Simulation summary

* H* on clean InP(110), adsorbate density 0.68 nm^-2: RPBE-D3//r2SCAN+rVV10 (remark: the same calculation in r2SCAN+rVV10 missed its lab check) E_ad (negative values indicate attraction to the surface) -2.03 eV, E_ads (vs. ½ H2) 0.26 eV
* single Cu adatom on a single pseudomorphic layer of Pt on W(110): transition-state theory on r2SCAN+rVV10 (remark: not checked against measurements; the added element's arrangement is assumed) adatom hop rate per path along the easy diffusion direction at 25 °C 1.2e+07 s⁻¹, adatom hop rate per path along the easy diffusion direction at 100 °C 1.2e+08 s⁻¹, adatom hop rate per path along the easy diffusion direction at 250 °C 1.8e+09 s⁻¹, adatom hop rate per path along the easy diffusion direction at 400 °C 7.9e+09 s⁻¹
* the gas-phase dissociation GaHF⁻ → GaH⁻ + F: ωB97M-V//ωB97X-D3(BJ) (remark: not checked against measurements) E_diss at 0 K 5.64 eV
* a free-standing (101) film of 8 cation layers cut from polar orthorhombic (Pca21) HfO2, polar axis c, with 3 × (O replaced by 2 F) on each face per 36 Å² cell: r2SCAN on r2SCAN+rVV10 geometries (remark: not checked against measurements) energy of the uncleaved crystal above the bulk monoclinic phase (space group P21/c) 61.7 meV per cation
* the reaction CH2N* → HCN* + H* on Al/Rh-terminated RhAl(110): harmonic transition-state theory on RPBE//rev-vdW-DF2 log10(k_f/s⁻¹) at 200 °C 3.1, log10(k_f/s⁻¹) at 300 °C 4.9, log10(k_f/s⁻¹) at 400 °C 6.2, log10 of the reverse reaction rate per site in s⁻¹ at unit coverages and 300 °C 5.6
* periclase (magnesium monoxide), interstitial oxygen (O_i), charge -1, spin 1/2, about D3d symmetry, nucleus: O with 3 Mg at 1.85 Å and 1 O at 1.88 Å, part of the defect and with the most spin, mean of 2 alike: r2SCAN on HSE06 geometries (remark: this charge is never the stable one) ¹⁷O NQCC -6.98 MHz, net unpaired spin inside the atomic Voronoi polyhedron 0.463 electrons
* native oxide of Co metal (wurtzite CoO(0001) model, 5.7 bridging OH groups per nm²), MoO2Cl2 adsorbed on a full inhibitor layer of acetic acid (bound by AcOH + OH* → C2H3O2* + H2O; 5.7 per nm²), less one molecule per cell,, A = 1.40 nm² per cell: rev-vdW-DF2//r2SCAN+rVV10 (remark: not checked against measurements; includes a rearrangement of the surface; this method nearly closes the oxide's gap) E_ads of the molecule (negative = bound) -1.61 eV
* bixbyite diindium trioxide in Ia-3, carbon-fluorine pair (C_O–F_O), ground-state structure at each charge state q: HSE06 (remark: a charge isn't stable at this strain; not checked against measurements) formation energy shift for q = -1 at E_F = E_V under +2% in-plane biaxial strain on (001), energetically preferred orientation -306 meV
* gas-phase silylation Pt(MeCp)(CH3)3 + Si2H6 → Pt(MeCp)(SiH3)(CH3)2 + SiH3CH3: transition-state theory with Eckart tunneling on ωB97M-V//ωB97X-D3(BJ) (remark: not checked against measurements; part of the path wasn't followed, so the barrier may be higher; a far lower saddle may exist) log10 of the high-pressure-limit rate constant (cm³ molecule⁻¹ s⁻¹) at 100 °C -38.2, log10 of the high-pressure-limit rate constant (cm³ molecule⁻¹ s⁻¹) at 200 °C -33.6, log10 of the high-pressure-limit rate constant (cm³ molecule⁻¹ s⁻¹) at 300 °C -30.6, log10 of the high-pressure-limit rate constant (cm³ molecule⁻¹ s⁻¹) at 400 °C -28.4
* BN (boron nitride) in F-43m, Si_N at the (111) intrinsic stacking fault, charge state -1: r2SCAN Bader charge on Si at the site closest to the fault plane 2.65 e, d_min(Si–X) at the site nearest the fault plane, X = any neighboring atom 1.789 angstrom, Q_Bader(Si), far from the fault 2.67 e, distance between Si and its closest neighboring atom, far from the fault 1.785 angstrom
* Zn-Ti co-doped wurtzite AlN with 8.33% Zn and 8.33% Ti on the cation sites, (0001) film, ε_xx = ε_yy = 0%, single SQS cell (Al40Zn4Ti4N48), single ferroelectric domain: r2SCAN+rVV10 clamped-ion e33 -0.56 C/m2, e33 − e33^(0), with e33^(0) the clamped-ion term 2.30 C/m2, clamped-ion elastic modulus C33 446 GPa
* free-standing (101) slab of tetragonal (P42/nmc) HfO2 with 6 cation layers, indexing cell: 3.6 × 3.6 × 5.2 Å, surfaces: bare, defects per 45 Å² cell: 1 Ca_Hf and 1 V_O, dopant position: second cation layer: r2SCAN+rVV10 (remark: not checked against measurements; the doped film is only metastable) mean CN_eff(Ca) 7.7, mean distance from Ca to its bonded neighbours 2.379 angstrom, average q_Bader(Ca) 1.60 e, minimum Ca–oxygen vacancy separation 4.03 angstrom, bond-vector change averaged over bonds far from the dopants 0.03 angstrom
* HfO2 with the monoclinic P21/c structure and dual cation substitution by Lu (6.25%) and Nb (6.25%), unstressed, disorder represented by a single Hf28Lu2Nb2O64 quasirandom cell: r2SCAN+rVV10 Born effective charge Z* of Lu (average) 3.86 e, Born effective charge Z* of Hf (average) 5.17 e, Born effective charge Z* of Nb (average) 6.18 e, Born effective charge Z* of O (average) -2.57 e
* CH2NC* → CHNC* + H* on Ir(111): RPBE//rev-vdW-DF2 E_TS − E_IS, with the adsorbed reactant as initial state 1.24 eV
* beta-Si3N4 in P63/m, P on Si's site next to P on Si's site, charge +1, spin 1/2, about C1 symmetry, nucleus: Si with 4 N at 1.72 to 1.73 Å, 2.89 Å from the atom with the most spin: DD-PBE0 on HSE06 geometries (remark: this charge is never the stable one; the isotropic part lacks core polarization) isotropic ²⁹Si hyperfine parameter A_iso -73.8 MHz, axial component b of the ²⁹Si hyperfine tensor (A∥ = a + 2b) -4.97 MHz
* splitting of adsorbed MoO2Cl into adsorbed MoO2 and one chlorine adatom on the silicon-terminated (10-11) plane of hexagonal MoSi2: optB88-vdW//rev-vdW-DF2 (remark: this method puts whole depositions too far uphill) energy change of the surface reaction, each species adsorbed on its own -0.13 eV